Computed values

GAM predicts that a (001) film of Ir2O2F3 (~11 Å thick, indexed on the ordered crystal's axes) has an electron work function of 6.26 eV.